Computed values

r2SCAN meta-GGA predicts that the (001) facet of tetragonal Mn₂Ir₃Au₂ intermetallic [I4/mmm] (remark: on (001), next to Au) has a r2SCAN activation energy for H₂O dissociation from the gas phase of 1.67 eV, a dissociation barrier of adsorbed H₂O (r2SCAN) of 1.87 eV, an ETS for H₂O dissociation in r2SCAN of 1.67 eV and an adsorption energy ΔE_ads of H₂O dissociated into neighboring fragments, calculated with r2SCAN of 1.42 eV.

r2SCAN meta-GGA predicts that the (001) facet of orthorhombic Pd₂₉Tl₇ intermetallic [Pmm2] (remark: on the Pd5Tl side of (001), next to Pd) has a r2SCAN activation energy for H₂O dissociation from the gas phase of 0.33 eV, a dissociation barrier of adsorbed H₂O (r2SCAN) of 0.77 eV, an ETS for H₂O dissociation in r2SCAN of 0.33 eV and an adsorption energy ΔE_ads of H₂O dissociated into neighboring fragments, calculated with r2SCAN of -0.44 eV.

r2SCAN meta-GGA gives the (0001) facet of trigonal Zr₁₄N₁₅ (zirconium nitride) [P-3m1] (remark: on (0001), O next to Zr, H to N and Zr) a r2SCAN activation energy for H₂O dissociation from the gas phase of 0.06 eV, a dissociation barrier of adsorbed H₂O (r2SCAN) of 0.46 eV and an ETS for H₂O dissociation in r2SCAN of 0.06 eV.

r2SCAN meta-GGA predicts that the (010) facet of orthorhombic TaNb₅HgBi intermetallic [Cmcm] (remark: on (010), O next to Hg, H to Hg and Nb) has a r2SCAN activation energy for H₂O dissociation from the gas phase of 1.74 eV, a dissociation barrier of adsorbed H₂O (r2SCAN) of 1.96 eV and an ETS for H₂O dissociation in r2SCAN of 1.74 eV.

r2SCAN meta-GGA predicts that rhombohedral S₂Sc₅Se₆(01-12) [R-3m] (remark: on the Sc3Se4 side of (01−12), with the saddle 0.10 eV below the gas) has a r2SCAN activation energy for H₂O dissociation from the gas phase of 0.00 eV.

r2SCAN meta-GGA predicts that the (010) facet of orthorhombic FeNi₄N (iron nickel nitride) [Cmmm] (remark: on (010), O next to Ni, H to N) has a r2SCAN activation energy for H₂O dissociation from the gas phase of 0.67 eV, a dissociation barrier of adsorbed H₂O (r2SCAN) of 0.86 eV, an ETS for H₂O dissociation in r2SCAN of 0.67 eV and an adsorption energy ΔE_ads of H₂O dissociated into neighboring fragments, calculated with r2SCAN of 0.49 eV.

r2SCAN meta-GGA gives the (111) facet of cubic Fe₃Co₈Ni₁₂B₆ (iron cobalt nickel boride) [Fm-3m] (remark: on the Co side of (111), O next to Fe, H to Co and Fe) a r2SCAN activation energy for H₂O dissociation from the gas phase of 0.13 eV, a dissociation barrier of adsorbed H₂O (r2SCAN) of 0.94 eV and an ETS for H₂O dissociation in r2SCAN of 0.13 eV.

r2SCAN meta-GGA predicts that cubic B₆FeIr₈Ni₁₂Re₂(111) [Fm-3m] (remark: on the ReB3 side of (111), with the saddle 0.06 eV below the gas) has a r2SCAN activation energy for H₂O dissociation from the gas phase of 0.00 eV.

r2SCAN meta-GGA predicts that the (010) surface of TaMoBC [Cmcm] (remark: on (010), with the saddle 0.34 eV below the gas) has a r2SCAN activation energy for H₂O dissociation from the gas phase of 0.00 eV.

r2SCAN meta-GGA gives the (0001) facet of rhombohedral Ru₂Pt intermetallic [R-3m] (remark: on (0001), next to Pt) a r2SCAN activation energy for H₂O dissociation from the gas phase of 0.96 eV, a dissociation barrier of adsorbed H₂O (r2SCAN) of 1.20 eV, an ETS for H₂O dissociation in r2SCAN of 0.96 eV and an adsorption energy ΔE_ads of H₂O dissociated into neighboring fragments, calculated with r2SCAN of 0.73 eV.

r2SCAN meta-GGA predicts that the (112) surface of Ir4Ge5 [P-4c2] (remark: on (112), with the saddle 0.04 eV below the gas) has a r2SCAN activation energy for H₂O dissociation from the gas phase of 0.00 eV.

r2SCAN meta-GGA gives the (110) surface of GdNi4Al [Cmmm] (remark: on the GdNi side of (110), with the saddle 0.73 eV below the gas) a r2SCAN activation energy for H₂O dissociation from the gas phase of 0.00 eV.

r2SCAN meta-GGA predicts that the (001) facet of orthorhombic WRh intermetallic [Pmma] (remark: on (001), next to Rh and W) has a r2SCAN activation energy for H₂O dissociation from the gas phase of 0.07 eV, a dissociation barrier of adsorbed H₂O (r2SCAN) of 0.50 eV, an ETS for H₂O dissociation in r2SCAN of 0.07 eV and an adsorption energy ΔE_ads of H₂O dissociated into neighboring fragments, calculated with r2SCAN of -1.41 eV.

r2SCAN meta-GGA predicts that the (112) facet of tetragonal CoIr₆Al intermetallic [P4/mmm] (remark: on (112), O next to Al, H to Ir) has a r2SCAN activation energy for H₂O dissociation from the gas phase of 0.05 eV, a dissociation barrier of adsorbed H₂O (r2SCAN) of 0.58 eV and an ETS for H₂O dissociation in r2SCAN of 0.05 eV.

r2SCAN meta-GGA predicts that the (211) surface of PtCd4 [Im-3m] (remark: on (211), with the saddle 0.02 eV below the gas) has a r2SCAN activation energy for H₂O dissociation from the gas phase of 0.00 eV.

r2SCAN meta-GGA predicts that the (001) surface of TiSiS [P4/nmm] (remark: on (001), O next to Ti, H to S) has a r2SCAN activation energy for H₂O dissociation from the gas phase of 0.89 eV, a dissociation barrier of adsorbed H₂O (r2SCAN) of 1.33 eV, an ETS for H₂O dissociation in r2SCAN of 0.89 eV and an adsorption energy ΔE_ads of H₂O dissociated into neighboring fragments, calculated with r2SCAN of 0.78 eV.

r2SCAN meta-GGA gives the (001) facet of tetragonal Ta₃W₂Sb₂ (tantalum tungsten antimonide) [I4/mmm] (remark: on (001), next to Sb) a r2SCAN activation energy for H₂O dissociation from the gas phase of 1.71 eV, a dissociation barrier of adsorbed H₂O (r2SCAN) of 1.84 eV, an ETS for H₂O dissociation in r2SCAN of 1.71 eV and an adsorption energy ΔE_ads of H₂O dissociated into neighboring fragments, calculated with r2SCAN of 1.24 eV.

r2SCAN meta-GGA predicts that the (010) facet of orthorhombic Pd₁₃Tl₃ intermetallic [Amm2] (remark: on the Pd side of (010), next to Pd) has a r2SCAN activation energy for H₂O dissociation from the gas phase of 0.26 eV, a dissociation barrier of adsorbed H₂O (r2SCAN) of 0.73 eV, an ETS for H₂O dissociation in r2SCAN of 0.26 eV and an adsorption energy ΔE_ads of H₂O dissociated into neighboring fragments, calculated with r2SCAN of -0.40 eV.

r2SCAN meta-GGA gives the (001) surface of Nb2ReRuAu2 [Pmma] (remark: on (001), next to Au) a r2SCAN activation energy for H₂O dissociation from the gas phase of 1.61 eV, a dissociation barrier of adsorbed H₂O (r2SCAN) of 1.85 eV, an ETS for H₂O dissociation in r2SCAN of 1.61 eV and an adsorption energy ΔE_ads of H₂O dissociated into neighboring fragments, calculated with r2SCAN of 1.43 eV.

r2SCAN meta-GGA gives orthorhombic In₁₂PSn₁₀Te₂₃Y₂(010) [Imm2] (remark: on the Y2In6Sn4PTe11 side of (010), with the saddle 0.29 eV below the gas) a r2SCAN activation energy for H₂O dissociation from the gas phase of 0.00 eV.